Calculations on Cu(CF3C(O)CC(CF3)O)(vtms) adsorbed on Al/Cu-terminated θ-CuAl2(101) (vtms: vinyltrimethylsilane, SiC5H12) with rev-vdW-DF2 (remark: this method missed its lab check; a bond is so stretched that an adsorbate may be little more than its pieces) yield a formation energy, reference states Cu(s), CH4(g), SiH4(g), H2O(g), HF(g) and H2(g) of 11.17 eV.
Calculations on ring adsorbate cyclo[CH(SiI2)CHCHCHCH] on TiSi2 (C54)(131) (Si/Ti-terminated, a < b < c) with r2SCAN+rVV10//rev-vdW-DF2 (remark: the same calculation in rev-vdW-DF2 missed its lab check; some starts fell apart, so it may be short-lived) yield a formation energy relative to HI(g), SiH4(g), CH4(g) and H2(g) of 2.04 eV.
Calculations on nitrogen substituting for oxygen near the interface of amorphous SiO2 on amorphous InGaZnO4 (5.5 Å into the amorphous SiO2 from interface 1, at a site bonded to 2 Si, Fermi level at the VBM of amorphous InGaZnO4, against N2 molecules and O2 molecules) with HISS (remark: one site in one model; includes a wider rearrangement of the stack; not converged with the cell's size; an unsure charge correction; not checked against measurements) yield a formation energy, charge state +5 of -0.94 eV, a formation energy, charge state +4 of -0.24 eV and a formation energy, charge state +3 of 0.35 eV.
With optB88-vdW//rev-vdW-DF2, we obtain for CH3CHOH* on F-precovered Rh(111), 9.9 F nm⁻² (cell cross-section 1.01 nm^2) (remark: the same calculation in rev-vdW-DF2 missed its lab check on clean surfaces; includes a transfer of charge that depends on the cell, and is probably overstated) a ΔE_f (vs. CH4(g), H2O(g), H2(g)) of -0.10 eV.